AlH$_2$Cl/IrAl(110) with mixed Al/Ir termination by rev-vdW-DF2 (remark: a bond is so stretched that an adsorbate may be little more than its pieces) => minimum bond length from adsorbed-species aluminum to surface iridium 2.43 Å, nearest-neighbor distance from adsorbate Al to surface Al 2.81 Å, minimum bond length from adsorbed-species hydrogen to surface iridium 1.64 Å, aluminum–chlorine bond length in the adsorbate 2.09 Å
amorphous TiO$_2$ with 4.1 OH/nm², reaction MoCl5 → MoCl4* + Cl* (with one of the surface's O pulled off it and onto the Mo), 1.46 nm² cell, gas at 10 Pa by transition-state theory on rev-vdW-DF2//r2SCAN+rVV10 (remark: this method missed its lab check on sticking probabilities; a higher saddle may lie on the way; includes a surface proton's move; one patch of a glass that a learned potential made; other bonds change too; the product can fall back, so it assumes a further step that takes 1 s) => log10 of the net turnover frequency in s⁻¹ at 150 °C, neglecting competing reactions 4.2, log10 of the net turnover frequency in s⁻¹ at 250 °C, neglecting competing reactions 2.2, log10 of the net turnover frequency in s⁻¹ at 350 °C, neglecting competing reactions -0.4, log10 of the net turnover frequency in s⁻¹ at 450 °C, neglecting competing reactions -2.3
amorphous oxide of In and Ga in the atomic ratio 3:1, In atom (bonded to 5 O; to 6 O without the defect; 2.04 Å from the defect) at an O vacancy holding one H (charge -1; as H on metal; the missing O was bonded to 1 In and 2 Ga; nearest metals Ga at 1.7 Å, Ga at 1.9 Å, In at 2.0 Å, In at 3.2 Å and Ga at 3.2 Å) by LAK on r2SCAN geometries (remark: such values missed their lab check, which had only other elements; a learned potential made the glass; it may ionize in a larger cell; metals trap two of the electrons, and in HSE06 such forms are almost never as stable as charge +1; the sign means little, as η is near 1) => ¹¹⁵In nuclear quadrupole coupling constant (C_Q) 118 MHz
amorphous In-Ga-Zn-O (In:Ga:Zn = 2:1:1), O atom (bonded to 2 In, 1 Ga and 1 Zn at 1.90 to 2.25 Å), defect-free, quenched sample 6 by r2SCAN with semicore states (remark: such values missed their lab check; a learned potential made the glass) => nuclear quadrupole coupling constant C_Q of ¹⁷O -2.68 MHz
Si-terminated ZrSi$_2$(021) with one Zr atom 4.3 Å below the surface replaced by I, axes c < a < b, I relaxes off the site by RPBE on rescaled rev-vdW-DF2 geometries (remark: the same calculation in rev-vdW-DF2 missed its lab check on pure metals) => substitution energy of I for Zr (I referenced to gas-phase HI minus ½ H$_2$, Zr to solid Zr) 6.75 eV
gas-phase dissociative electron attachment e⁻ + SnCp2 → SnCp + Cp⁻ by PBE0-D3(BJ)//ωB97X-D3(BJ) (remark: not checked against measurements) => thermochemical threshold at 0 K 0.97 eV
dissociation of adsorbed HfHN into adsorbed HfN and H on Hf/N-terminated HfN(100) by rev-vdW-DF2 (remark: this method puts whole depositions too far uphill; the program warned about an electronic state) => energy change of the surface reaction, each species adsorbed on its own 0.46 eV
neutral Pt atom interacting with a neutral Bi atom in vacuum, lowest electronic state found, relative to the separate atoms by scalar-relativistic CCSD(T) (remark: not checked against measurements) => interatomic potential energy U(r) at r = 0.45 Å 8363.0 eV, interatomic potential energy U(r) at r = 0.9 Å 636.4 eV, interatomic potential energy U(r) at r = 1 Å 401.1 eV, interatomic potential energy U(r) at r = 1.1 Å 257.4 eV
zinc-blende ZnS (space group F$\bar{4}$3m), S-on-Zn antisite (S$_\text{Zn}$), charge -1, C1 symmetry, local vibrational mode: the only one, mainly a stretch of S-S by DFT-r2SCAN (remark: may depend on the cell's size and k-points) => normalised kinetic energy distribution (KED) weight in the mode for a neighbouring S atom 2.09 Å away from the defect's S 0.51, fractional contribution of the defect's sulfur atom to the kinetic energy of the mode 0.45, angle of the mode eigenvector to a ⟨111⟩ axis at the defect's sulfur atom 11 deg
gaseous BaH2, name: barium dihydride by ωB97M-V//ωB97X-D3(BJ) => Ba 6s contribution to the orbital occupied by the extra electron at the optimized anion geometry 48 %, H 1s contribution to the orbital occupied by the extra electron at the optimized anion geometry 9 %, excess-electron orbital weight outside the occupied free-atom shells (relaxed anion) 43 %, r$_{rms}$ (added-electron orbital, anion at its optimized geometry) 3.7 Å
amorphous SiO$_2$ with 4.1 OH/nm², reaction [C4H10O2Si]H* + Hf(NMe2)4 → [C4H10O2Si]Hf(NMe2)3* + HNMe2 (Hf(NMe2)4 = tetrakis(dimethylamido)hafnium) at a full inhibitor layer of butyltrihydroxysilane (bound by Si(nBu)(OH)3 + H* → SiC4H11O2* + H2O; 2.8 per nm²), 1.45 nm² cell, gas at 10 Pa by transition-state theory on optB88-vdW//r2SCAN+rVV10 (remark: not checked against measurements; an upper limit; one patch of a glass that a learned potential made; the slab has a lower form; with estimated vibrations) => log10 of the net turnover frequency in s⁻¹ at 150 °C, neglecting competing reactions 4.1, log10 of the net turnover frequency in s⁻¹ at 250 °C, neglecting competing reactions 4.1, log10 of the net turnover frequency in s⁻¹ at 350 °C, neglecting competing reactions 4.0
Li$_2$MgIn (space group Fm$\bar{3}$m), (110) top surface, current in that plane and perpendicular to [1-10], single crystal with fully diffuse surfaces by r2SCAN + a Boltzmann size-effect model (remark: not checked against measurements; its bulk resistivity comes from a calculation that missed its lab check) => ρ$_{film}$ (5 nm, 295 K) 17.2 μΩ-cm, ρ$_{film}$ (10 nm, 295 K) 13.2 μΩ-cm, ρ$_{film}$ (20 nm, 295 K) 11.0 μΩ-cm
hcp Re by TASK (remark: not checked against measurements; the lattice has imaginary phonons at 295 K in one or more functionals) => combined area of the spin-up and spin-down Fermi surfaces 50.7 Å⁻², Fermi velocity averaged over the Fermi surface 7.62 ×10⁵ m/s, N(E$_F$) 0.665 states/(eV atom)
amorphous oxide of In and Zn in the atomic ratio 1:1, 90 O atoms, defect-free, quenched sample 1 by DFT-r2SCAN (remark: not checked against measurements; a learned potential made the glass) => initial-state ΔBE(O 1s), avg. of the 9 atoms bonded to 2 In + 1 Zn vs. avg. of all O -0.28 eV, initial-state ΔBE(O 1s), avg. of the 27 atoms bonded to 2 In + 2 Zn vs. avg. of all O 0.05 eV, mean initial-state O 1s BE shift of the 4 atoms with 3 In nearest neighbors (vs. the overall O mean) -0.19 eV, initial-state ΔBE(O 1s), avg. of the 23 atoms bonded to 3 In + 1 Zn vs. avg. of all O 0.05 eV, mean initial-state O 1s BE shift of the 7 atoms with 4 In nearest neighbors (vs. the overall O mean) 0.01 eV, initial-state ΔBE(O 1s), avg. of the 4 atoms bonded to 1 In + 2 Zn vs. avg. of all O -0.31 eV
the reaction SiCl2I* → SiCl2* + I* on Si-terminated PtSi(011) (axes b < a < c) by optB88-vdW//rev-vdW-DF2 (remark: the same calculation in rev-vdW-DF2 missed its lab check) => forward barrier E$_a$,fwd, referenced to the adsorbed reactant 0.18 eV
Al_Ru in Ru(10$\bar{1}$1) (site depth 4.4 Å) by rev-vdW-DF2 => perpendicular height of aluminum measured from the outermost atoms of the clean surface -4.36 Å, Al offset from the lattice site 0.01 Å, minimum Al–Ru interatomic distance 2.66 Å, partial charge on Al from Bader analysis 1.85 e, largest shift in a host atom's position 0.05 Å
O vacancy holding one H in amorphous In-Zn oxide (In:Zn = 2:1), mean over sites by DFT-HSE06 (remark: a learned potential made the glass; not checked against measurements; the RPA puts such levels lower in energy; leaves out sites that trap nothing, so probably too deep for the whole film; some of its traps are shallow in r2SCAN, and may ionise in a larger cell) => (+1/-1) transition level below the conduction band -1.10 eV, E$_{CBM}$ − ε(+1/-1), with any energy-lowering hop made in each charge state -1.28 eV
amorphous In-Ga-Zn oxide (In:Ga:Zn = 3:1:1), Zn atom (bonded to 5 O; 3.04 Å from the defect) at an O vacancy (charge +2; the missing O was bonded to 2 In and 2 Zn; nearest metals In at 2.2 Å, In at 2.3 Å, Zn at 2.4 Å, Zn at 2.8 Å and Zn at 3.0 Å) by LAK on r2SCAN geometries (remark: such values missed their lab check; a learned potential made the glass) => ⁶⁷Zn quadrupolar coupling constant C_Q -23.9 MHz
rutile SnO$_2$, vacant O lattice site, charge +2, no free-carrier scattering, 1e20 defects/cm³, averaged over directions by r2SCAN + T-matrix and Boltzmann transport (remark: this method missed its lab check on dopants that give free carriers; the defect's scattering is probably a little low; a lower structure may have been missed; this charge state may not be the stable one) => lattice thermal conductivity κ$_L$ at 300 K for a boundary mean free path of 20 nm 10.1 W/(m·K), lattice thermal conductivity κ$_L$ at 300 K for a boundary mean free path of 100 nm 17.5 W/(m·K), lattice thermal conductivity κ$_L$ at 300 K for a boundary mean free path of 1000 nm 26.4 W/(m·K)
Nb on W's site beside an adatom of H in free-standing monolayer 2H-WSe2 by rev-vdW-DF2 (remark: the same atoms are lower as another defect; such values missed their lab check) => (0/-1) acceptor level above the valence band 1.76 eV, (0/-1) acceptor level below the conduction band -0.16 eV, (0/-1) charge transition level relative to the vacuum level -3.55 eV
one oxygen atom incorporated on the titanium sublattice of Ti$_5$Si$_3$ at 3.8 Å below the Si/Ti-terminated (0001) face, O relaxes off the site by r2SCAN+rVV10 on rescaled rev-vdW-DF2 geometries (remark: the same calculation in rev-vdW-DF2 missed its lab check on pure metals; the slab may have a lower magnetic state) => substitution energy of O for Ti (O referenced to gas-phase H$_2$O minus H$_2$, Ti to solid Ti) 2.72 eV
monoclinic (P21/c) HfO2 with Ca on 3.12% of the cation sites and compensating vacancies on 1.56% of the O sites, clamped to the polar phase's (111) plane at +2% biaxial strain, in its own lowest orientation, one quasi-random Hf31CaO63 cell by DFT (LDA) (remark: not checked against measurements) => relative energy with respect to the ferroelectric Pca2_1 film -11.7 meV per formula unit
uncovered (110) face of molybdenum, Mo atom (in C12H11Mo; bonded to H and 9 C, and to 3 Mo of the surface) of reacted Mo(C6H6)2 (split into C12H11Mo (on Mo) and H (on Mo)), coverage 0.89 per nm² by r2SCAN ΔSCF on r2SCAN+rVV10 geometries (remark: not checked against measurements; other products may be lower; less sure for a transition metal in a compound) => E$_B$(Mo 3d5/2) + Φ(adsorbate-free surface) − E$_B$(Mo 3d5/2 of Mo bonded to 12 C in gas-phase Mo(C$_6$H$_6$)$_2$) 0.14 eV, molybdenum 3d5/2 chemical shift (initial-state part, relative to molybdenum bonded to 12 C in Mo(C$_6$H$_6$)$_2$ vapour, after adding the work function of the surface without adsorbates) 2.83 eV, relaxation contribution to the Mo 3d5/2 chemical shift relative to Mo bonded to 12 C in the free Mo(C$_6$H$_6$)$_2$ molecule, after addition of the adsorbate-free substrate's work function -2.69 eV
VF3 (space group R-3c) by r2SCAN+rVV10//rev-vdW-DF2 (remark: not checked against measurements; open d shells are described poorly without a U) => ΔG$_f$(200 °C) from V(s) and F$_2$(g, 1 bar), harmonic approximation -3.003 eV atom⁻¹, ΔG$_f$(300 °C) from V(s) and F$_2$(g, 1 bar), harmonic approximation -2.941 eV atom⁻¹, ΔG$_f$(400 °C) from V(s) and F$_2$(g, 1 bar), harmonic approximation -2.880 eV atom⁻¹
reaction of Si(OH)$_3$–NHCH$_3$ (model compound for SiCN) with HF and the H$_3$O⁺ ion that cleaves the Si–N linkage in water, 3 further explicit waters, etchant at 1 mol/L, its parts already together, associative path by ωB97M-V/C-PCM//B3LYP-D4 (remark: this method missed its lab check; the change with temperature is unreliable; ωB97M-V's Si-N barriers are far below those from measured etch rates) => log10 of the reaction rate per bond in 1/s from the Eyring equation at 80 °C with the preassociated etchant complex at 1 M 8.4
Rh (space group Fm$\bar{3}$m), suspended (100)-oriented film, 0.76 nm in thickness,, 4 atomic layers, with 6.9 N atoms/nm² adsorbed in an ordered layer on the top face by PBEsol on rescaled r2SCAN geometries (remark: this method missed its lab check on elements' work functions) => (Φ$_{top}$ + Φ$_{bottom}$)/2 5.32 eV
amorphous Ga2O3, Ga atom (neighbours O at 1.88, 1.88, 1.96 and 2.34 Å; H at 1.55 Å; nearest metal Ga at 2.99 Å; 1.55 Å from the defect) at an O vacancy holding one H (charge 0; as H on metal; the missing O was bonded to 3 Ga; nearest metals Ga at 1.7 Å, Ga at 1.9 Å, Ga at 2.5 Å, Ga at 3.3 Å and Ga at 3.3 Å) by DFT-r2SCAN (remark: a learned potential made the glass; this form is never the stable one in HSE06) => N$_s$↑ − N$_s$↓ in the atom's PAW sphere 0.017 electrons, p component of the local spin magnetization in the PAW sphere 0.017 electrons, d component of the site-projected spin magnetisation (PAW sphere) 0.007 electrons
H$_3$PO$_4$-induced Ti–O bond scission in Ti(OH)$_3$-OSi(OH)$_3$ (a cluster representing titanium silicate) in water, 3 further explicit waters, etchant at 1 mol/L, a path on which the metal first binds the new group by ωB97M-V/C-PCM//B3LYP-D4 (remark: this method missed its lab check; the metal has fewer neighbors than in many solids, so may react far more easily than its film; the metal may hold too few waters; ωB97M-V's barriers on metals are below measured ones; forms with a further bridge, which can be much lower, were left out) => largest free energy barrier at 25 °C measured from the reactants or any preceding on- or off-pathway minimum 52.8 kJ/mol, log10 of the per-bond transition state theory rate in s⁻¹ at 25 °C in 1 M etchant 3.5
gaseous TeCl4, name: tellurium tetrachloride by r2SCAN-D4//ωB97X-D3(BJ) (remark: this method's mean absolute error is over its lab check's limit) => EA_adiab 3.46 eV
gaseous SiHMe(OEt), name: ethoxohydrido(methyl)silicon by ωB97M-V//ωB97X-D3(BJ) => Si 3p contribution to the orbital occupied by the extra electron at the optimized anion geometry 62 %, Si 3s contribution to the orbital occupied by the extra electron at the optimized anion geometry 21 %, H 1s contribution to the orbital occupied by the extra electron at the optimized anion geometry 7 %, C 2p contribution to the orbital occupied by the extra electron at the optimized anion geometry 6 %, r$_{rms}$ (added-electron orbital, anion at its optimized geometry) 1.8 Å
a-Si$_3$N$_4$ surface bearing 4.3 NH$_2$ groups and 4.3 NH groups per nm², reaction N-H* + Ru(tmm)(CO)3 → N-Ru(CO)3(tmm·H)* (Ru(tmm)(CO)3 = tricarbonyl(trimethylenemethane)ruthenium) at a full inhibitor layer of 1,2,4-triazole (bound by triazole + NH2* → C2H2N3* + NH3; 3.4 per nm²), less one molecule per cell,, 1.16 nm² cell, gas at 10 Pa by transition-state theory on HSE06-D3(BJ)//r2SCAN+rVV10 (remark: not checked against measurements; its edge-sharing tetrahedra may be unusually reactive; one patch of a glass that a learned potential made; the product can fall back, so it assumes a further step that takes 1 s; the slab has a lower form; with estimated vibrations) => log10 of the net turnover frequency in s⁻¹ at 150 °C, neglecting competing reactions -17.8, log10 of the net turnover frequency in s⁻¹ at 250 °C, neglecting competing reactions -17.0, log10 of the net turnover frequency in s⁻¹ at 350 °C, neglecting competing reactions -16.4
O on S's site in free-standing monolayer GaS by dielectric-dependent range-separated hybrid r2SCAN => equilibrium charge state at midgap 0.00 e, most positive stable charge state 0.00 e, lowest thermodynamically stable charge state -1 e